Calculated properties

A surface Y atom (bonded to 5 O, and to Cl of the adsorbate; 0.9 Å below the adsorbate-free surface's top heavy atom; one of 3 alike) beside reacted SiMe3Cl (split into C3H9Si (on O and Y) and Cl (on Y)) on bare (111) surface of cubic bixbyite Y2O3 (coverage 0.52 × 10¹⁴ cm⁻²) was studied in HSE06 ΔSCF on r²SCAN+rVV10 geometries (remark: its lab check passed, but had no case like this; other products may be lower; less sure for a transition metal in a compound), where its core-level Y 3d5/2 binding-energy shift (relative to the substrate's own line) equals 0.27 eV.